The (001) facet of FeIr2Ga2Al (P4/nmm, no. 129) was studied in r2SCAN (remark: on (001), nearest to Ga), where its dissociative adsorption barrier of gas-phase H2 (r2SCAN) equals 0.06 eV and its DFT-r2SCAN transition-state energy for bond cleavage in H2 equals 0.06 eV. Within the study of a defect (r2SCAN, against HSE06's band edges), H in an interstitial position in ZnBeTe2 (Pmc2_1, no. 26) is found to have a defect formation energy E_f (EF at midgap, most favorable chemical potentials) of 1.45 eV. The (0001) facet of Hg5Zr11N7 (R3m, no. 160) was studied in r2SCAN, where its surface formation energy equals 0.80 J m-2. Within r2SCAN, against HSE06's band edges, H in an interstitial position in WPN (P3m1, no. 156) is found to have a donor transition level below the conduction band minimum of 0.16 eV, an acceptor level position above Ev of 0.90 eV, a depth of the deepest CTL from the closest band edge of 0.16 eV and a defect formation energy of interstitial hydrogen in the +1 charge state for EF at the top of the valence band of 1.91 eV. Within r2SCAN, LuHfN2 (Fd-3m, no. 227) is found to have a density ρ of 12.90 g cm⁻³, an energy relative to the most stable decomposition products of -8 meV atom⁻¹, a cohesive energy of 7.09 eV/atom and a density of states at the Fermi level of 0.20 per eV per atom. Sc4Ta2C4O (P-3m1, no. 164) was studied in r2SCAN, where its density ρ equals 7.14 g cm⁻³, its cohesive energy equals 7.24 eV/atom and its density of states at the Fermi level equals 0.211 per eV per atom. Within r2SCAN, Fe5Co3 (Im-3m, no. 229) is found to have a shear elastic modulus of 122 GPa and a Young's modulus E of 306 GPa. ordered MoSe0.5S1.5 (P3m1, no. 156) was studied in r2SCAN+rVV10, where its cell volume per atom equals 18.7 Å³ per atom. Al2TeO6 (P321) was studied in r2SCAN, where its density ρ equals 5.33 g cm⁻³, its energy relative to the most stable decomposition products equals 66 meV atom⁻¹ and its cohesive energy equals 5.26 eV/atom. Within r2SCAN+U, at the ground state's structure, CaAl2O4 (P63) is found to have an estimated energy separation from the Ce³⁺ 5d state to the conduction band minimum of 0.77 eV. NiIn3 (I4/mmm, no. 139) was studied in r2SCAN, where its bulk elastic modulus equals 73 GPa. In13N8 (R3m, no. 160) was studied in r2SCAN+rVV10, where its net spin moment equals 0.00 μB per atom. Within r2SCAN, GdAg7TiV7O8F32 (P1) is found to have a density ρ of 4.71 g cm⁻³, an energy relative to the most stable decomposition products of 27 meV atom⁻¹ and a cohesive energy of 4.66 eV/atom. Within HSE06, Ba5IrO8 (P-1, no. 2) is found to have a calculated Eg (direct) of 2.07 eV. Within r2SCAN, Ta2NbC2P (P6_3/mmc, no. 194) is found to have a net spin moment of 0.00 μB per atom. Within optB86b-vdW, NdCuO2 (R-3m, no. 166) is found to have a density ρ of 5.78 g cm⁻³ and an energy relative to the most stable decomposition products of 45 meV atom⁻¹. P4O6 (P21/m) was studied in r2SCAN+rVV10, where its calculated Eg equals 3.90 eV. Within r2SCAN, ordered Cs2LiGe3Sb0.25As0.75 (R3, no. 146) is found to have a bulk elastic modulus of 19 GPa. Within r2SCAN, He in an interstitial position in Pd3Ge (Pnma, no. 62) (remark: in a cell of 16 atoms) is found to have a single-atom helium binding energy in the host of -2.51 eV and a relaxation volume of one He interstitial of 9.6 Å^3. Within r2SCAN, MoCrAl3Si (C2, no. 5) is found to have an energy change from FM to the most stable non-FM ordering of -43 meV per magnetic atom. Zr3N (R-3c, no. 167) was studied in r2SCAN, where its shear elastic modulus equals 69 GPa and its Young's modulus E equals 179 GPa. The (101) facet of MnCoGe2 (P2_1, no. 4) was studied in r2SCAN, where its surface formation energy equals 0.83 J m-2. The (10-11) facet of ordered OsGe0.25Si0.75 (R3, no. 146) was studied in r2SCAN, where its surface formation energy equals 2.20 J m-2. KTi4GeO2Te2 (P4/mmm, no. 123) (compare: mixture) was studied in LDA, where its volume in the local-density approximation equals 18.42 Å³ per atom and its LDA-calculated formation enthalpy ΔHf at 0 K equals -1.678 eV/atom. A neutral Se vacancy defect in GeAsSe (Pnna, no. 52) was studied in HSE06+D3, where its total magnetic moment change ΔM upon vacancy formation equals 0.00 μ_B. Within RPBE, the (113) facet of ZrNb7In20 (Pmm2, no. 25) is found to have a ΔE_ads of undissociated N2 at the RPBE level of -0.50 eV. The (100) facet of V2Mo3O12 (C2/c, no. 15) (on: cation) was studied in r2SCAN+U, where its cation-site H2O adsorption energy equals -1.15 eV, its cation-site NH3 adsorption energy equals -1.66 eV and its cation-site adsorption energy of H2O relative to that of NH3 equals 0.51 eV. Within PET-MAD, by classical dynamics, SrZnSi (P63/mmc) (temperature: 1600) is found to have a mean linear thermal expansion coefficient from 300 to 1600 K by molecular dynamics with a universal interatomic potential of 16.8 ppm/°C. Hf16AgC12S8 (P-3m1, no. 164) was studied in r2SCAN, where its bulk elastic modulus equals 96 GPa. The (10-11) facet of Mg2PtIn (P6_3/mmc, no. 194) was studied in r2SCAN, where its surface formation energy equals 1.06 J m-2. Mg2RuO4 (P4_122, no. 91) was studied in r2SCAN, where its highest magnetic moment on any atom equals 1.22 μ_B, its Js equals 0.00 T and its energy change from FM to the most stable non-FM ordering equals -3 meV per magnetic atom. Within r2SCAN, Mn2Rh2Sb (P4/nmm, no. 129) is found to have a density ρ of 8.64 g cm⁻³, an energy relative to the most stable decomposition products of 29 meV atom⁻¹, a cohesive energy of 4.44 eV/atom and a density of states at the Fermi level of 0.32 per eV per atom.